According to optB88-vdW//rev-vdW-DF2, the reaction Ru(MeCp)2(g) + 5 H2(g) → Ru(s) + 6 C2H4(g) (remark: this method missed its lab check, putting depositions too far uphill) has a reaction energy from total electronic energies of 1.01 eV, a Gibbs free energy of reaction at 200 °C and 1 bar partial pressure of each gas of 0.62 eV, a Gibbs free energy of reaction at 300 °C and 1 bar partial pressure of each gas of 0.41 eV and a Gibbs free energy of reaction at 400 °C and 1 bar partial pressure of each gas of 0.23 eV.